Computed values

amorphous SiO2 with 4.1 F per nm², C atom (in C8H24MoN4; bonded to 3 H and N; one of 8 alike) of reacted Mo(NMe2)4 (inserted into a surface Si-O bond), coverage 0.69 per nm² / r2SCAN ΔSCF on r2SCAN+rVV10 geometries (remark: not checked against measurements; one small patch, and a learned potential made the glass; the surface is metastable, as it has a lower form; other products may be lower) / C 1s CLS vs. C bonded to 3 H and N in gaseous Mo[N(CH3)2]4: 0.02 eV / initial-state part of the C 1s shift (relative to C bonded to 3 H and N in gaseous Mo(NMe2)4): 0.58 eV / final-state (screening) part of the C 1s shift (relative to C bonded to 3 H and N in gaseous Mo(NMe2)4): -0.56 eV
second transition state for breaking the Si-N bond between Si(NH2)2(OH) and NH2 by the OH⁻ anion with the N(CH3)4⁺ cation in water, in a cluster model of silicon nitride, 3 further explicit waters, etchant at 1 mol/L, its parts already together, associative path; at this point: H transfer / B3LYP-D4/C-PCM / Si–N_LG distance (LG: leaving group): 1.906 angstrom / modulus of the imaginary frequency ωi: 977 cm⁻¹
Ga1 N1, hydrogen–lithium defect pair (H_i–Li_Ga), charge +1, spin 1, about Cs symmetry, nucleus: Ga with 4 N at 1.93 to 1.95 Å, 1.95 Å from the atom with the most spin, mean of 2 alike, the lower in isotropic coupling's size of 2 such / HSE06 hybrid DFT (remark: the isotropic part lacks core polarization) / Fermi contact term for ⁶⁹Ga: -50.8 MHz / ⁶⁹Ga anisotropic hyperfine parameter b (A∥ = a + 2b): 0.71 MHz
the reaction CH2CN* → CHCN* + H* on Al-terminated NiAl(100) / rev-vdW-DF2 / breaking C-H bond distance at the TS: 1.51 angstrom / magnitude of the TS imaginary frequency with the slab atoms held fixed: 1011 cm⁻¹ / net charge on the adsorbate at the saddle point (Bader partitioning): -1.94 e / ZPVE correction to the forward barrier height: -0.19 eV
4H-SiC, interstitial rhodium atom (Rh_i), 4H polytype, charge 0, spin 1/2, about C1 symmetry, nucleus: C with 4 Si at 1.86 to 1.89 Å, 2.74 Å from the atom with the most spin / r2SCAN on HSE06 geometries (remark: in a test radical the isotropic part was over 25% off the all-electron value) / isotropic ¹³C hyperfine coupling constant: 17.8 MHz / axial component b of the carbon-13 hyperfine tensor (A∥ = a + 2b): 2.75 MHz
amorphous Si2N2O with 1.7 NH2, 3.4 OH and 3.4 NH per nm², etch step (*N)(*O)2Si(NH2) + HF(g) → (*O)2SiF(NH2) + *NH (HF breaking the Si-N back bond), at the Si that starts bonded to O at 1.63, O at 1.64, N at 1.71 and N at 1.72 Å, whose 1.72 Å bond breaks, 1.18 nm² cell / rev-vdW-DF2//r2SCAN+rVV10 (remark: not checked against measurements; one patch of a glass that a learned potential made; one site of one small amorphous model; the surface is metastable, as it has a lower form) / E_ads of the reactant (negative if bound): -0.94 eV
clean Ir(111), Ta atom (in C8H24N4Ta; bonded to 4 N, and to 2 Ir of the surface) of the adsorbed product of the step Ta(NMe2)5 → Ta(NMe2)4* + NMe2*, adsorbate coverage of 0.98 per nm² / r2SCAN on r2SCAN+rVV10 geometries (remark: the product may have lower forms) / Q_Bader of Ta (ground state): 2.31 e / Q_Bader of Ta (final state, incl. core-hole charge): 1.84 e / ΔN_Bader of the adsorbate (core-hole state minus ground state, overestimates charge transfer): 1.15
amorphous oxide of Ga and Zn in the atomic ratio 2:1, O atom (bonded to 2 Ga and 2 Zn; 2.62 Å from the defect) at an O vacancy (charge +2; the missing O was bonded to 3 Ga and 1 Zn; nearest metals Ga at 2.4 Å, Ga at 2.4 Å, Ga at 2.5 Å, Zn at 2.7 Å and Zn at 3.0 Å) / r2SCAN meta-GGA (remark: such values missed their lab check; a learned potential made the glass; includes a lasting rearrangement of the glass) / ¹⁷O C_Q: 4.74 MHz / electric field gradient asymmetry parameter: 0.50
pristine (110) surface of rutile GeO2, ordered monolayer of the phosphonic acid C4H11O3P (R-PO(OH)2 → RPO3H* + H*, R = butyl, H* on a surface anion), 4.2 molecules/nm², 3 per cell / BEEF-vdW on rev-vdW-DF2 geometries (remark: this kind of calculation missed its lab check; sensitive to the slab's thickness; such changes were mostly too negative; not every molecule is bonded to the surface; protons moved, so the layer isn't quite the equation's product) / coating-induced work function change Δφ from the vacuum level shift under flat-band conditions: -2.61 eV
Al1 N1, vacancy–carbon defect pair (VAl–CN), μ_tot(q = -1) = 1 μB, μ_tot(q = -2) = 0 μB / HISS (remark: one charge is never the lowest (negative U); this method missed its lab check) / (-1/-2) CTL above the VBM: 2.90 eV / (-1/-2) CTL below the CBM: 3.72 eV
hydroxylated hexagonal La2O3(0001) (10.0 OH/nm²), surface O atom (bonded to 3 La, and to Ti of the adsorbate; 1.0 Å below the adsorbate-free surface's top heavy atom) beside the adsorbed product of the step O-H* + TiCl4 → O-TiCl3* + HCl, adsorbate coverage of 0.83 per nm² / HSE06 ΔSCF on r2SCAN+rVV10 geometries (remark: its lab check passed, but had no case like this; one of several forms of this termination; the surface is metastable, as it has a lower form; the product may have lower forms; a little less sure, as it converged slowly) / O 1s BE (vs. E_vac of the adsorbate-free surface, one-point calibration to experiment): 533.54 eV
monoclinic HfO2 (P21/c), N on O's site next to a vacancy of O, on the O site with 4 Hf neighbours at a mean 2.20 Å and the O site with 4 Hf neighbours at a mean 2.20 Å, net spin 1 μB at charge 0 and 0 μB at charge -1, in a metastable form at charge 0 / DD-r2SCAN + one-dimensional multiphonon theory with HSE06 coupling (remark: such values missed their lab check badly, and real capture can be far faster) / electron-capture cross section of the 0 charge state at 300 K, direct multiphonon process: 3.4e-18 cm²
amorphous oxide of In and Zn in the atomic ratio 1:5, O atom (bonded to 1 In and 3 Zn; 3.01 Å from the defect) at an O vacancy (charge +2; the missing O was bonded to 4 Zn; nearest metals Zn at 1.7 Å, Zn at 2.4 Å, Zn at 2.7 Å, Zn at 2.9 Å and In at 3.1 Å) / r2SCAN meta-GGA (remark: such values missed their lab check; a learned potential made the glass; includes a lasting rearrangement of the glass; the sign means little, as η is near 1) / ¹⁷O C_Q: -2.77 MHz / electric field gradient asymmetry parameter: 0.93
amorphous mixed oxide of indium, gallium and zinc in the atomic proportions 3:2:1, O atom (bonded to 2 In and 2 Ga; 3.94 Å from the defect) at an O vacancy (charge +2; the missing O was bonded to 1 In and 2 Ga; nearest metals In at 1.9 Å, Ga at 2.2 Å, Ga at 2.7 Å, Ga at 3.4 Å and Ga at 3.5 Å) / HSE06 on r2SCAN geometries (remark: such values missed their lab check; a learned potential made the glass; includes a lasting rearrangement of the glass) / ¹⁷O C_Q: 3.39 MHz
transformation of H2O2 plus Si(OH)3(SbH2) into H2O plus Si(OH)3(OSbH2) under aqueous conditions, undissociated species, c = 1 mol/L, pure H2O as implicit solvent only / ωB97M-V/C-PCM//B3LYP-D4 (remark: checked against only a few measurements) / ΔG_rxn at 25 °C: -425.6 kJ/mol
reactant complex of the gas-phase abstraction Ru(CH2CHCHCH2)(PhEt) + Br → Ru(cyclo[C(CH2CH2)CHCHCHCHCH])(CH2CHCHCH2) + HBr, doublet; PhEt: ethylbenzene / PBE0-D3(BJ)//ωB97X-D3(BJ) (remark: not checked against measurements) / enthalpy at 298 K with respect to the infinitely separated reactants: -125.8 kJ/mol
tetragonal Hf0.5Zr0.5O2 in P42/nmc with Mg at 3.12% of the cation sites, compensating O vacancies at 1.56% and non-compensating O vacancies at 1.56% of the O sites, zero external stress, random alloy modelled by one Zr16Hf15MgO62 SQS / DFT (PBEsol) (remark: not checked against measurements) / pseudocubic short-axis length: 5.056 angstrom / median of the three pseudocubic lattice parameters: 5.061 angstrom / pseudocubic long-axis length: 5.155 angstrom
bare Mo(110), band of the rock of CH2 bonded to two Mo and N (mixed with the twist of CH2 bonded to two Mo and N; one mode per cell) at the reacting site after the step NMe2* → MeN=CH2* + H* (earlier: NMe2 is adsorbed alone), 1.1 nm² cell / rev-vdW-DF2 (remark: not checked against measurements; the product may have lower forms) / surface-normal component of the infrared intensity per cell: 1.1 km/mol
As on Si's site near the interface of pseudomorphic Si0.75Ge0.25 on Si(001), 2.0 Å deep on the Si side of interface 1, 4 Si bonds at the site / HSE06 hybrid DFT (remark: one site in one model; shallow levels aren't counted) / sole stable charge state within the Si0.75Ge0.25 band gap: 1 e
Al(CH3O)(CH3)2 adsorbed on Al-terminated D023-ZrAl3(110) / RPBE//rev-vdW-DF2 (remark: the same calculation in rev-vdW-DF2 missed its lab check; some starts fell apart, so it may be short-lived) / chemisorption or physisorption energy (negative if bound): -0.96 eV / formation energy relative to Al(s), CH4(g), H2O(g) and H2(g): 1.01 eV
rutile TiO2, molybdenum atom occupying a titanium lattice site (MoTi), charge +1, spin 1/2, about Cs symmetry, nucleus: Mo with 6 O at 1.79 to 2.09 Å, part of the defect and with the most spin / DD-PBE0 on HSE06 geometries (remark: not checked against measurements; its structure isn't quite that of the measured centre) / ⁹⁵Mo nuclear quadrupole coupling constant: -5.12 MHz
non-polar orthorhombic (Pbcn) HfO2 with Y on 3.12% of the cation sites and H on 1.56% of the anion sites, stress-free, one quasi-random Hf31YO63H cell / HSE06 on r2SCAN+rVV10 geometries (remark: not checked against measurements) / ΔE relative to the polar Pca2_1 phase: 8.3 meV per formula unit
zinc-blende GaAs (F-43m), O on As's site next to a vacancy of As, net spin 1 μB at charge +1 and 0 μB at charge 0, in a metastable form at charge +1 / HSE06 + one-dimensional multiphonon theory (remark: one charge is never the lowest (negative U); one vibration describes it poorly; from an extrapolated curve; such values missed their lab check badly, and real capture can be far faster) / direct multiphonon hole capture cross-section at 300 K, charge state 0: 8e-15 cm² / direct multiphonon hole capture cross-section at 150 K, charge state 0: 1.2e-14 cm² / direct multiphonon hole capture cross-section at 450 K, charge state 0: 5.9e-15 cm² / hole capture coefficient Cp at 300 K by direct multiphonon capture, initial charge state 0: 1.2e-07 cm³/s / apparent activation energy Eσ for hole capture at charge 0, from the cross-section near 300 K: -0.02 eV
amorphous mixed oxide of indium, gallium and zinc in the atomic proportions 2:3:1, Zn atom (bonded to 4 O at 1.91 to 1.99 Å), melt-quench model no. 4, without defects / r2SCAN meta-GGA (remark: such values missed their lab check; a learned potential made the glass) / QCC C_Q for Zn-67: 5.0 MHz / electric field gradient asymmetry parameter: 0.63